TlAlPAs in R3m was studied in PET-OMAD-S (machine-learned potential), where its formation enthalpy equals -0.1 eV/atom. Within GGA-PBEsol, orthorhombic perovskite BaTiO$_3$ is found to have a formation enthalpy of -3.2 eV/atom. In experiments on BaTiO3 (P4mm), the formation enthalpy is -1659.8 kJ/mol (298 K). BaGd2PtO5 in P4/mbm was studied in PBE+U, where its formation enthalpy equals -3.0 eV/atom. Within DFT-LDA, Ge$_7$C in P3m1 is found to have a formation enthalpy of 0.4 eV/atom.